Calculated properties

compound; system; theory; remark; result
rhodium thermal ALD on the Rh(111) surface by alternating RhF6 and CH3OH pulses; doses: 10 Pa for 2 s then 100 Pa for 10 s, with 5 s purges; a mean-field microkinetic model on r2SCAN+rVV10//rev-vdW-DF2 (worse than guessing on published processes); "this model missed its lab check; the slab's lower magnetic state isn't used; no growth of Rh, with solid C favoured; that may be false, as this functional puts deposition too far uphill; not yet steady"; net Rh growth per cycle (400 °C) 0.058 atoms/nm²
a-InGaZnO (In:Ga:Zn = 1:4:1); "Ga atom (neighbours O at 1.86, 1.93, 1.94, 2.04 and 2.26 Å; H at 1.85 Å; nearest metal Zn at 2.84 Å; 1.85 Å from the defect) at an O vacancy holding one H (charge 0; as H on metal; the missing O was bonded to 2 Ga; nearest metals Ga at 1.7 Å, Ga at 2.1 Å, Ga at 2.7 Å, Zn at 2.8 Å and Zn at 3.1 Å)"; LAK on r2SCAN geometries; "not checked against measurements; a learned potential made the glass; it may ionize in a larger cell; the isotropic part lacks core polarization; this form is never the stable one in HSE06"; "isotropic ⁶⁹Ga hyperfine coupling 292 MHz; principal ⁶⁹Ga hyperfine value (smallest in size) 275 MHz; principal ⁶⁹Ga hyperfine value (middle in size) 277 MHz; principal ⁶⁹Ga hyperfine value (largest in size) 325 MHz"
reactant complex of the gas-phase protolysis MoH2Cp2 + CH3CH(CH3)OH → MoH(CH3CH(CH3)O)Cp2 + H2; multiplicity: singlet; PBE0-D3(BJ)//ωB97X-D3(BJ); not checked against measurements; enthalpy at 298 K relative to the separated reactants -31.6 kJ/mol
chlorine-modified reconstructed m-HfO2(001), with O replaced by 2 Cl (5.7 per 100 Å²); recoil ejection of HfCl from the surface, kick along the outward surface normal applied to HfCl as a unit, 2 Hf-O and 3 Hf-Cl surface bonds, Hf 2.26 Å beneath the topmost atom, 1.06 nm² supercell, T = 0 K; r²SCAN; -; mean Bader charge of the O bonded to it (before the kick) -1.25 e
amorphous gallium zinc oxide (2:1 Ga:Zn) with one O replaced by Cl; mean of the values at the individual sites; HISS; "a learned potential made the glass; not checked against measurements"; Fermi level, counted upwards from the conduction band minimum, at which the ion takes two electrons and parts into a neutral O vacancy and a distant ion (charge +1) -0.24 eV
amorphous In-Ga-O with In:Ga = 1:5; "O atom (bonded to 2 In and 1 Ga; 3.04 Å from the defect) at an O vacancy (charge 0; the missing O was bonded to 1 In and 2 Ga; nearest metals Ga at 1.5 Å, In at 1.8 Å, Ga at 2.3 Å, Ga at 3.2 Å and Ga at 3.4 Å)"; r²SCAN; "such values missed their lab check; a learned potential made the glass"; "quadrupole coupling C_Q of ¹⁷O 4.32 MHz; field-gradient asymmetry η 0.54"
zinc-blende ZnTe; Si(Te) defect, q = -2, n_def = 1 × 10²⁰ cm⁻³, no scattering by free carriers; r2SCAN + T-matrix and Boltzmann transport; "this method missed its lab check on dopants that give free carriers; the change in the bonds probably reaches beyond the atoms calculated"; "mean phonon-defect scattering rate from the mass change alone (0.5 THz) 0.050 ns⁻¹; mean phonon-defect scattering rate from the mass change alone (1 THz) 0.92 ns⁻¹; mean phonon-defect scattering rate from the mass change alone (1.5 THz) 7.1 ns⁻¹; mean phonon-defect scattering rate from the mass change alone (2 THz) 26 ns⁻¹"
thermal ALD of NiSi on Ni/Si-terminated NiSi(010) (axes b < a < c) from Ni(CH2CHCH2)Cp, then SiH2I2; doses: 10 Pa for 2 s then 100 Pa for 10 s, with 5 s purges; a mean-field microkinetic model on RPBE//rev-vdW-DF2 (worse than guessing on published processes); "this model missed its lab check; growth from the precursor alone may be false; the precursor already loosens a ligand as it lands; the model has no sink for the precursor's carbon, so any that stays limits growth; some by-products' volatility is assumed; saturation is unsure, as dense layers rebuild the surface; self-limited growth, off the film's composition, with solid C favoured"; "net Ni growth per cycle (200 °C) 1.1 atoms/nm²; net Si growth per cycle (200 °C) 0.63 atoms/nm²"